Computed values

- AlN in P6$_{3}$mc, ordered alloy formed by replacing 1 out of every 6 Al atoms with Y, hexagonal wurtzite, P31m-symmetric Al$_{5}$YN$_{6}$ cell with no net charge, stretched along [0001], free of lateral and shear stress: RPBE (remark: not checked against measurements; earlier instabilities weren't tested) ideal tensile strength (first maximum of the true stress) 27.2 GPa, engineering tensile strain at peak stress 13.6 %, ideal tensile strength change (σ$_{alloy}$ − σ$_{host}$)/σ$_{host}$ -23.5 %
- Si in Fd-3m, ordered alloy with Ge on 1 of 2 Si sites, neutral SiGe cell of symmetry F-43m, in tension along [111], other stresses relaxed: r²SCAN (remark: not checked against measurements; earlier instabilities weren't tested) ideal tensile strength (first maximum of the true stress) 17.9 GPa, engineering tensile strain at peak stress 17.5 %, ideal tensile strength change (σ$_{alloy}$ − σ$_{host}$)/σ$_{host}$ -16.1 %
- Cu in Fm$\bar{3}$m, under uniaxial tension along [111], all other stress components relaxed: r²SCAN (remark: this method missed its lab check; in r2SCAN an instability sets in before the peak) ideal tensile strength (first maximum of the true stress) 24.1 GPa, normalised ideal strength σ$_{id}$/E 0.104
- Bi solute occupying a host-atom site in the Σ5 (210)/[001] symmetric tilt GB of fcc Al, 1 Bi per 0.18 nm² of GB, tension ⊥ GB, 0 K, fixed lateral cell, 32-site bicrystal, min. lateral size 4.0 Å, GB–GB distance 15 Å: r²SCAN (remark: not checked against measurements; usually a few % past an instability) theoretical tensile strength (peak normal stress) 4.3 GPa
- GaAs in F$\bar{4}$3m, under uniaxial tension along [221], all other stress components relaxed: RPBE (remark: the same calculation in r2SCAN missed its lab check) ideal tensile strength (first maximum of the true stress) 9.74 GPa
- GaN in P6$_{3}$mc, WZ, [0001] tension, other σ$_{ij}$ = 0: GGA-PBEsol (remark: the same calculation in r2SCAN missed its lab check) ideal tensile strength (first maximum of the true stress) 33.6 GPa
- Re substituting for Mo at the Σ9 (114)[1-10] symmetric tilt grain boundary in bcc Mo, one Re atom per 0.21 nm² of boundary, pulled along its normal at 0 K with the lateral lattice held, 36-site bicrystal 4.5 Å across at its narrowest with boundaries 14 Å apart: GGA-PBEsol (remark: not checked against measurements; usually a few % past an instability) theoretical tensile strength (peak normal stress) 33.5 GPa
- Si3N4 in P63/m, β-Si3N4-type structure, in tension along [2-1-10], other stresses relaxed: GGA-PBEsol (remark: the same calculation in r2SCAN missed its lab check; the crystal gives way abruptly) ideal tensile strength (first maximum of the true stress) 54.4 GPa
- SiO2 in P3121, α-quartz structure, in tension along [2-1-13], other stresses relaxed: GGA-PBEsol (remark: the same calculation in r2SCAN missed its lab check; the indices depend on the axes' setting, which may be turned 180° about c from the usual one; the crystal gives way abruptly) ideal tensile strength (first maximum of the true stress) 44.8 GPa
- Σ9 (114)[1-10] symmetric tilt grain boundary in bcc W, mode I loading normal to the GB, 0 K, lateral lattice clamped, bicrystal with 34 sites, narrowest span 4.5 Å, interboundary distance 13 Å, 450 eV cutoff: RPBE (remark: not checked against measurements; usually a few % past an instability) theoretical tensile strength (peak normal stress) 31.2 GPa